DFT results

When dissociative electron attachment to gas-phase AlBr3 yielding Br⁻ and AlBr2 is calculated with B2GP-PLYP-D3(BJ)//ωB97X-D3(BJ) (remark: not checked against measurements), the reaction threshold energy from thermochemistry at 0 K is 0.91 eV. When the dissociative attachment process e + HfBr2 → Br + HfBr⁻ in the gas phase is calculated with r²SCAN-D4//ωB97X-D3(BJ) (remark: not checked against measurements), the reaction threshold energy from thermochemistry at 0 K is 3.99 eV.